r²SCAN predicts that an In atom (bonded to 6 O at 2.11 to 2.35 Å) in non-crystalline In–Ga–Zn oxide with [In]:[Ga]:[Zn] = 3:1:2 (melt-quench model no. 5, without defects) (remark: such values missed their lab check, which had only other elements; a learned potential made the glass) has a QCC C_Q for In-115 of 184 MHz and an electric-field-gradient (EFG) asymmetry η of 0.21.